First-principles data

Calculations on zb-GaN:Si with Si on 6.25% of cation sites and compensating cation vacancies on 2.08% (fully relaxed, single Ga44Si3N48 SQS) with r2SCAN meta-GGA (remark: not checked against measurements) yield a lattice constant a of 4.477 Å.

Calculations on La-substituted polar orthorhombic Hf0.5Zr0.5O2 with La on 6.25% of cation sites and 1.56% of the O sites vacant to compensate it ((111) film, -1% epitaxial strain, one Hf15Zr15La2O63 SQS supercell) with r2SCAN+rVV10 (remark: not checked against measurements) yield a lattice constant a of 5.254 Å, a b-axis lattice constant of 5.049 Å and a unit-cell parameter c of 5.100 Å.

With r2SCAN meta-GGA, we obtain for (Zn, Si)-codoped w-Al0.75Sc0.25N with Zn on 8.33% and Si on 8.33% of cation sites (fully relaxed, single Al28Sc12Si4Zn4N48 SQS) (remark: not checked against measurements) a lattice constant a of 3.221 Å and a unit-cell parameter c of 5.018 Å.

With DFT-LDA, we obtain for Al-substituted polar orthorhombic Hf0.5Zr0.5O2 with Al on 6.25% of cation sites and 1.56% of the O sites vacant to compensate it ((001) film, -1% epitaxial strain, one Hf15Zr15Al2O63 SQS supercell) (remark: not checked against measurements) a lattice constant a of 5.127 Å, a b-axis lattice constant of 4.928 Å and a unit-cell parameter c of 5.036 Å.